DFT results

Al2ZnMg2 (space group #15) / r2SCAN meta-GGA / mean Bader basin volume (Mg): 12.3 Å³ / mean Bader basin volume (Zn): 25.8 Å³ / mean Bader basin volume (Al): 23.1 Å³
EuPb2AtF5 (space group #129) / r2SCAN meta-GGA / mean Bader basin volume (Pb): 22.8 Å³ / mean Bader basin volume (Eu): 18.5 Å³ / mean Bader basin volume (At): 47.8 Å³ / mean Bader basin volume (F): 13.2 Å³